Simulation summary

We ran HISS on Ga8NiCo3Ba4 (space group Cm) and found that its calculated band gap is 0.00 eV. When the (110) surface of Ca4Au5In (space group P4/mmm) (5.0 Å film) is calculated with HISS (remark: doubtful: it includes the strain energy of another functional's geometry), the γ_surf is 0.55 J/m².